Calculated properties

1. hexagonal Ir$_{11}$Ni in P$\bar{6}$m2, -1.2% [1$\bar{1}$00] uniaxial strain: SevenNet-l3i5 (machine-learned potential) volume 14.3 Å^3/atom
2. rhombohedral Mg$_{2}$CdZn$_{2}$O$_{5}$ in R3m, -1% [11$\bar{2}$0] uniaxial strain: DFT (LDA) effective mass of electrons 0.21 mₑ
3. tetragonal Y$_{2}$O$_{2}$Se in I4/mmm, under an applied pressure of 3 GPa: DFT-PBE calculated energy gap 2.26 eV
4. rhombohedral Bi$_{8}$Te$_{9}$ in R$\bar{3}$m, +1% (0001) biaxial strain: r²SCAN+D3(BJ) relative change in the (0001) interplanar spacing -1.169 %
5. Pb6SnSe7 in I4/mmm: rev-vdW-DF2 calculated direct band gap 0.163 eV
6. 2H-SnS2 in P-3m1, -2.4% biaxial strain in the (0001) plane: DFT (LDA) volume 21.2 Å^3/atom
7. hexagonal Ag$_{2}$Hg in P$\bar{6}$m2: DFT-PBE calculated energy gap 0.00 eV
8. Cd6S2Se3Te in P31m: Stillinger-Weber (force field) B$_{0}$ 54 GPa
9. monoclinic MgCdCu$_{2}$O$_{4}$ in Pm, [010], [100] shear strain component = +1.2%: DFT-PBE DOS within ~0.2 eV of E$_{F}$ 0.601 states/eV per atom, spin polarization near the Fermi level -18.51 %, maximum atom-resolved spin moment 0.509 μB
10. tetragonal NaSr$_{2}$LaTi$_{4}$O$_{12}$ in P$\bar{4}$2m, -0.8% (001) biaxial strain: DFT-PBE relative change in the (001) interplanar spacing 0.577 %
11. tetragonal LiLaAg$_{2}$ in P4/mmm, -1.6% [110] uniaxial strain: PET-OMAD-S (machine-learned potential) energy relative to the unstrained structure 0.328 meV per atom, σ (uniaxial, tension positive) -0.284 GPa
12. trigonal AuCuSnBi in P3m1: PET-OMat-S (machine-learned potential) B$_{0}$ 70 GPa